Computed values

compound  symmetry  functional  ΔH$_f$ [eV per atom]
GaInSb$_2$  P3m1  DFT (PBE)  -0.12